Calculated properties

SrRhGeN in P4/nmm, (101) surface, ending in Sr over Rh
functional: r2SCAN
tensile surface stress averaged over directions: 1.0 N/m

beta-K2SO4-type rubidium tetrachlorocobaltate (001), Rb termination above 2 Cl, pattern: 1 of 2 that end so
functional: r²SCAN+U+rVV10
tensile surface stress averaged over directions: 0.0 N/m

InGeS3 in P-31m, (2-1-15) surface, ending in Ge0.5S1.5 (out of InGeS3) over InGe0.5S1.5 (out of InGeS3) and InGeS3
functional: r²SCAN+rVV10
tensile surface stress averaged over directions: 0.2 N/m

AlGaBaSe₄ (100) in #125, 2 Se termination above BaGaAl
functional: r²SCAN+rVV10
tensile surface stress averaged over directions: 0.5 N/m

AgTlTe (101) in #62, Tl termination above Tl and Te
functional: r²SCAN+rVV10
tensile surface stress averaged over directions: 0.3 N/m

Bi₂O₂Te (bismuth oxytelluride) in #139, (101)-oriented surface, Bi termination above O
functional: r2SCAN
tensile surface stress averaged over directions: -0.2 N/m

RuBa₂O₂Se₂ (201̄) in #12, Ba termination above O
functional: r2SCAN
tensile surface stress averaged over directions: 0.7 N/m

Al₃Zr₅ (0001) in #193, a half-occupied layer of Zr termination above Zr₃Al₃
functional: r2SCAN
tensile surface stress averaged over directions: 1.2 N/m

TiGeO₄ (100) in #65, O termination above TiGeO₂
functional: r2SCAN
tensile surface stress averaged over directions: 1.1 N/m

YLaTe₃ (021) in #63, a half-occupied layer of Y termination above Te
functional: r²SCAN+rVV10
tensile surface stress averaged over directions: -0.1 N/m

Zr3P in P42/n, (100) surface, ending in Zr over P
functional: r2SCAN
tensile surface stress averaged over directions: 1.7 N/m

NbSiAs in P4/nmm, (001) surface, ending in As over Nb
functional: r2SCAN
tensile surface stress averaged over directions: 1.9 N/m

half-Heusler SnAuMg (110), SnAuMg termination above SnAuMg
functional: r2SCAN
tensile surface stress averaged over directions: 0.8 N/m

Al₃RhNb₂ (101̄1) in #194, a half-occupied layer of Rh termination above 2 Al
functional: r2SCAN
tensile surface stress averaged over directions: 2.5 N/m

Mg6Ga2N in Fm-3m, (111) surface, ending in Mg3Ga over N
functional: r2SCAN
tensile surface stress averaged over directions: 1.2 N/m

rock-salt ScSe in Fm-3m, (111) surface, ending in half a plane of Se over Sc
functional: r2SCAN
tensile surface stress averaged over directions: 1.5 N/m

Ta2Co2AlSb in I-42d, (001) surface, ending in half a plane of Co over Ta2AlSb
functional: r2SCAN
tensile surface stress averaged over directions: 2.3 N/m

MnLaN₂ (101) in #59, La termination above MnN
functional: r2SCAN
remark: The ionisation energy lies outside the usual range, so it may be wrong
tensile surface stress averaged over directions: 2.6 N/m

MnSi₂ (manganese disilicide) in #123, (100)-oriented surface, a half-occupied layer of Si termination above Mn
functional: r2SCAN
tensile surface stress averaged over directions: -1.3 N/m

CsAgBr2 in Cmcm, (001) surface, ending in CsAgBr2 over CsAgBr2
functional: r²SCAN+rVV10
tensile surface stress averaged over directions: 0.4 N/m

wurtzite-stannite MgCu₂SiS₄ (110), MgS termination above CuS
functional: r2SCAN
tensile surface stress averaged over directions: -0.2 N/m

Sb₃AsTe₆ (101̄) in #11, Te termination above Sb
functional: r²SCAN+rVV10
tensile surface stress averaged over directions: 0.1 N/m

Cu₃Y₂Ca (103) in #123, Cu termination above CaY₂Cu
functional: r2SCAN
tensile surface stress averaged over directions: 0.8 N/m

CrF₅ (chromium pentafluoride) in #57, (100)-oriented surface, F termination above 2 F
functional: r²SCAN+U+rVV10
tensile surface stress averaged over directions: 0.0 N/m

Cr₆LaS₈ (112̄0) in #148, S termination above CrS
functional: r2SCAN
tensile surface stress averaged over directions: 0.9 N/m

Nb₄PdCo₂Se₁₂ (100) in #12, Se (out of NbSe) termination above a half-occupied layer of Se, Nb, Co, a half-occupied layer of Se, NbSe (out of NbSe₂) and Se
functional: r²SCAN+rVV10
tensile surface stress averaged over directions: 0.1 N/m

RuMnV₂ (102) in #123, RuMnV2 termination above RuMnV2
functional: r2SCAN
tensile surface stress averaged over directions: 0.4 N/m

TlCu6S4 in I4/mmm, (103) surface, ending in half a plane of Tl over Cu
functional: r2SCAN
tensile surface stress averaged over directions: -0.2 N/m

SrFe2OS2 in Pmmn, (031) surface, ending in half a plane of O over 2 S
functional: r2SCAN
tensile surface stress averaged over directions: 0.2 N/m

Pd₃NiSi₄ (001) in #11, Si termination above Pd, Pd, Si, Si and Ni
functional: r2SCAN
tensile surface stress averaged over directions: 0.6 N/m

CrH₁₆C₈O₂Br₂ (001) in #2, a half-occupied layer of H termination above a half-occupied layer of H and C
functional: r²SCAN+rVV10
tensile surface stress averaged over directions: 0.0 N/m

Pd₄La₃Ge₄ (010) in #71, Pd4La3Ge4 termination above Pd4La3Ge4
functional: r2SCAN
tensile surface stress averaged over directions: 0.9 N/m